DFT results

compound & space group & case & method & remark & result \\
\hline
V at the Σ19 (116)[1-10] STGB in bcc Mo & - & A = 0.61 nm² per solute & PBEsol & only its sign in r2SCAN was checked against measurements & change in Griffith work of interfacial separation per solute atom (Rice-Wang, negative if embrittling), solute kept at the site where cleavage finds it 0.54 eV \\
the reaction Ir(hfac)(CO)2* + O* → Ir(CO)2* + CF3C(O)2CHC(CF3)O* on Ir(211) precovered with 5.5 O per nm² & - & 1.82 nm² cell, hfac: hexafluoroacetylacetonate & r2SCAN+rVV10//rev-vdW-DF2 & the same calculation in rev-vdW-DF2 missed its lab check on clean surfaces' barriers; the layer rearranges into a higher form than its reference, and a lower one may exist; the barrier may be too high, as the path starts above the reactants' lowest state; the search may have missed a lower arrangement of the layer; the barrier may be too low, as DFT didn't follow the whole path; DFT didn't follow the whole path & activation barrier from reactants adsorbed at infinite separation 1.36 eV \\
WSi$_{2}$ & I4/mmm & complex formed by a B interstitial defect and a vacant W site (B$_\text{i}$–Va$_\text{W}$), in a hole beside the vacant site & LAK + defect scattering theory & not checked against measurements; only the initial slope, as a whole at.% may add far less & orientationally averaged specific residual resistivity (dilute limit) 397 μΩ cm per at.% \\
AlN & - & complex formed by O replacing N and S replacing N (O$_\text{N}$–S$_\text{N}$), charge +1, spin 1/2, about C1 symmetry, nucleus: S with 4 Al at 2.21 to 2.28 Å, part of the defect, 2.28 Å from the atom with the most spin & HSE06 & this charge is never the stable one; the isotropic part lacks core polarization & smallest-magnitude principal value of the ³³S hyperfine tensor -0.72 MHz; intermediate-magnitude principal value of the ³³S hyperfine tensor -0.83 MHz; largest-magnitude principal value of the ³³S hyperfine tensor -0.86 MHz \\